Computed values

RhCu2Al3 in P-3m1, neutral aluminum monovacancy (8-fold site), pure-element reservoirs, 36-atom supercell by r2SCAN+D3(BJ) (remark: doubtful) -> ΔEf 1.91 eV
Pd5Al6 in C2/m, neutral palladium monovacancy (site 1 of 3), 33-atom simulation cell, Al-rich chemical potentials by r²SCAN -> ΔEf 0.50 eV
MgHf2C in P63/mmc, neutral Mg vacancy, 32-atom cell, from the pure elements by PET-MAD-S 1.6 (machine-learned potential) -> ΔEf 1.97 eV
SnZnSeTe in Cm, neutral zinc monovacancy, pure-element reservoirs, 36-atom supercell by r2SCAN+SOC (remark: doubtful: it includes the strain energy of another functional's geometry) -> ΔEf 1.24 eV
V3Mn in Pm-3n, neutral Mn vacancy, 32-atom cell, V-rich by r²SCAN -> ΔEf 2.70 eV
CaAu7 in Fm-3m, neutral calcium-on-gold antisite defect (next to 12 Au), 32-atom simulation cell, Ca-rich chemical potentials by HSE06 (remark: doubtful: it includes the strain energy of another functional's geometry) -> ΔEf -2.18 eV
TiVO4 in Pmc21, neutral vanadium monovacancy, pure-element reservoirs, 24-atom supercell by HSE06 (remark: doubtful: it includes the strain energy of another functional's geometry) -> ΔEf 8.74 eV
Ta4Al3 in P6/mmm, neutral tantalum-on-aluminum antisite defect, 28-atom simulation cell, Al-rich chemical potentials by r2SCAN+SOC (remark: doubtful: it includes the strain energy of another functional's geometry) -> ΔEf 1.20 eV
Pt5TlAs in P4/mmm, neutral thallium monovacancy, pure-element reservoirs, 28-atom supercell by r²SCAN -> ΔEf 1.52 eV
La2Rh3Au in R-3m, neutral rhodium-on-lanthanum antisite defect, pure-element reservoirs, 24-atom supercell by PBEsol -> ΔEf 2.36 eV
Mg3RhAl3Si2 in P31m, neutral magnesium-on-aluminum antisite defect, pure-element reservoirs, 54-atom supercell by LDA (remark: doubtful: it includes the strain energy of another functional's geometry) -> ΔEf 0.48 eV
ScIrBi in F-43m, neutral Ar interstitial, 24-atom cell, from the pure elements by TPSS (remark: doubtful: it includes the strain energy of another functional's geometry) -> ΔEf 4.07 eV
Mg12AuIn3 in P4/mmm, neutral gold-on-magnesium antisite defect (site 2 of 5), pure-element reservoirs, 32-atom supercell by MACE-MPA-0 (machine-learned potential) -> ΔEf -0.74 eV
ordered Cd0.75Zn0.25S0.25Se0.75 in Amm2, neutral selenium monovacancy (next to 3 Cd and 1 Zn), pure-element reservoirs, 32-atom supercell by PBEsol -> ΔEf 2.60 eV
Mo2CrIr5 in Amm2, neutral molybdenum monovacancy (next to 2 Cr, 8 Ir and 2 Mo), pure-element reservoirs, 32-atom supercell by HSE06 (remark: doubtful: it includes the strain energy of another functional's geometry) -> ΔEf 3.55 eV
In4GaAl2As7 in R3m, neutral arsenic monovacancy (site 2 of 7), pure-element reservoirs, 42-atom supercell by PBEsol (remark: doubtful) -> ΔEf 2.66 eV